DFT results

Compound, System, Method, Remark, Result
α-cristobalite SiO₂(101) with a single-silanol density of 4.9 nm⁻², "reaction O-WF5* + H2S → O-WF4(SH)* + HF (co-reactant's ligand exchange; following O-H* + WF6 → O-WF5* + HF; the grafted W is bonded to one O of the surface), cell area 1.63 nm²", transition-state theory on r²SCAN+rVV10, this method missed its lab check on barriers; a higher saddle may lie on the way; the products lie above the transition state, log10 of the barrier-crossing rate in s⁻¹ per vacant site from the gas phase at 100 °C and 1 Torr -7.6; log10 of the barrier-crossing rate in s⁻¹ per vacant site from the gas phase at 200 °C and 1 Torr -6.1; log10 of the barrier-crossing rate in s⁻¹ per vacant site from the gas phase at 300 °C and 1 Torr -5.1; log10 of the barrier-crossing rate in s⁻¹ per vacant site from the gas phase at 400 °C and 1 Torr -4.4; log_10 k(100 °C) for barrier crossing by the adsorbed reactant (k in s⁻¹) -2.8; log_10 k(200 °C) for barrier crossing by the adsorbed reactant (k in s⁻¹) -0.3
"GaAs (110) (clean surface, in-plane strain −1.5%)", "reaction PH3(g) → PH2* + H* (dissociative adsorption; PH2 goes to the Ga atom and H to the As atom) at two bonded surface atoms (bare Ga and bare As), 1.31 nm² supercell", transition-state theory on HSE06-D3(BJ)//r²SCAN+rVV10, r2SCAN+rVV10 missed its lab check on barriers, "log10 r (r in s⁻¹ per free site), from the gas phase at 1 Torr and 400 °C -1.6; log10 r (r in s⁻¹ per free site), from the gas phase at 1 Torr and 550 °C -0.8; log10 r (r in s⁻¹ per free site), from the gas phase at 1 Torr and 700 °C -0.2; base-10 logarithm of the rate constant (s⁻¹) at 400 °C, with the adsorbed state as the initial state 2.0; base-10 logarithm of the rate constant (s⁻¹) at 550 °C, with the adsorbed state as the initial state 3.9; base-10 logarithm of the rate constant (s⁻¹) at 700 °C, with the adsorbed state as the initial state 5.3"